Computed values

## substitutionally Cl-doped HfS2 (P-3m1, 2.08% of S sites, 6.2×10²⁰ cm⁻³), neutral dopants periodically arranged in the layered bulk, cell fixed to the undoped r2SCAN+rVV10 one, spin-orbit interaction omitted
LAK on r²SCAN+rVV10 geometries results
remark: not checked against measurements
energy shift on doping of the lowest component of the split conduction band minimum: -0.061 eV
spectral weight of the lowest level of the split conduction band edge: 27 %
energy of the second-lowest split conduction-band-edge level in the doped crystal relative to the undoped edge: -0.012 eV
fraction of conduction-band-edge spectral weight in the second lowest of the split levels: 62 %
doping-induced shift of the third-lowest CBM sublevel: 0.134 eV
SW of the third-lowest conduction-band-edge sublevel: 10 %

## Be-substituted 4H-SiC (P63mc, dopant concentration 7.6×10²⁰ cm⁻³, 1.56% of C positions), r2SCAN cell dimensions of the dopant-free crystal, periodic neutral dopants, k site 4-fold coordinated by Si, local point group 3m, spin-orbit effects excluded
LAK on r²SCAN geometries results
remark: not checked against measurements; another form is close in energy, and other methods may prefer it
dopant-induced shift of the lowest split conduction-band-edge level in the minority spin channel: 0.016 eV
spectral wt. (lowest CB-edge sublevel, minority spin): 60 %
doping-induced energy shift of the second-lowest CBM sublevel, minority spin: 0.161 eV
2nd-lowest Ec sublevel spectral weight (minority spin): 31 %

## S-doped 3C-SiC (F-43m) with 6.25% of the Si sites substituted (3.0×10²¹ cm⁻³), periodic impurity array (q = 0), undoped r2SCAN latt. params., site sym. 3m, w/o SOC
LAK on r²SCAN geometries results
remark: not checked against measurements; another form is close in energy, and other methods may prefer it; the conduction band edge is ill-defined
energy shift on doping of the lowest component of the split conduction band minimum: -1.167 eV
spectral weight of the lowest level of the split conduction band edge: 8 %
energy of the second-lowest split conduction-band-edge level in the doped crystal relative to the undoped edge: 0.081 eV
fraction of conduction-band-edge spectral weight in the second lowest of the split levels: 65 %
doping-induced shift of the third-lowest CBM sublevel: 1.986 eV
SW of the third-lowest conduction-band-edge sublevel: 9 %

## bulk SiGe (F-43m) in which 3.12% of the silicon sites are occupied by sulfur (impurity density 7.3×10²⁰ cm⁻³), long-range-ordered alloy, periodic impurities in the neutral charge state, lattice vectors from r2SCAN before doping, defect point group -43m, SOC off
TASK on r²SCAN geometries results
remark: not checked against measurements; another form is close in energy, and other methods may prefer it; its carriers are neither clearly free nor bound; the conduction band edge is ill-defined
energy shift on doping of the lowest component of the split conduction band minimum: -0.353 eV
spectral weight of the lowest level of the split conduction band edge: 33 %
energy of the second-lowest split conduction-band-edge level in the doped crystal relative to the undoped edge: -0.044 eV
fraction of conduction-band-edge spectral weight in the second lowest of the split levels: 25 %
doping-induced shift of the third-lowest CBM sublevel: 0.168 eV
SW of the third-lowest conduction-band-edge sublevel: 39 %

## AlAs (F-43m) with S on 1.56% of the As sites (3.4×10²⁰ cm⁻³), periodic array of neutral dopants, at the undoped r2SCAN lattice, no spin-orbit coupling
TASK on r²SCAN geometries results
remark: not checked against measurements
energy shift on doping of the lowest component of the split conduction band minimum: -0.085 eV
spectral weight of the lowest level of the split conduction band edge: 32 %
energy of the second-lowest split conduction-band-edge level in the doped crystal relative to the undoped edge: -0.035 eV
fraction of conduction-band-edge spectral weight in the second lowest of the split levels: 66 %

## diamond-structure Ge (Fd-3m) in which Ti replaces 0.781% of the atoms (N_Ti = 3.4×10²⁰ cm⁻³), neutral dopants in a periodic supercell, undoped r2SCAN lattice parameters, without SOC, CBM taken at L
r²SCAN results
remark: not checked against measurements
energy shift on doping of the lowest component of the split conduction band minimum: 0.020 eV
spectral weight of the lowest level of the split conduction band edge: 72 %
energy of the second-lowest split conduction-band-edge level in the doped crystal relative to the undoped edge: 0.125 eV
fraction of conduction-band-edge spectral weight in the second lowest of the split levels: 16 %

## BP (F-43m) with Sn on 6.25% of the B sites (2.7×10²¹ cm⁻³), periodic array of neutral dopants, at the undoped r2SCAN lattice, no spin-orbit coupling
TASK on r²SCAN geometries results
remark: not checked against measurements
energy shift on doping of the lowest component of the split conduction band minimum: -0.243 eV
spectral weight of the lowest level of the split conduction band edge: 84 %
energy of the second-lowest split conduction-band-edge level in the doped crystal relative to the undoped edge: 0.466 eV
fraction of conduction-band-edge spectral weight in the second lowest of the split levels: 10 %

## P-4m2 phase of GaAlAs2 with beryllium substituted for 6.25% of its gallium atoms (6.8×10²⁰ dopants per cm³), ordered alloy supercell, periodic charge-neutral doping, pristine r2SCAN lattice constants, SOC not included
TASK on r²SCAN geometries results
remark: not checked against measurements
energy shift on doping of the lowest component of the split conduction band minimum: 0.040 eV
spectral weight of the lowest level of the split conduction band edge: 50 %
energy of the second-lowest split conduction-band-edge level in the doped crystal relative to the undoped edge: 0.108 eV
fraction of conduction-band-edge spectral weight in the second lowest of the split levels: 38 %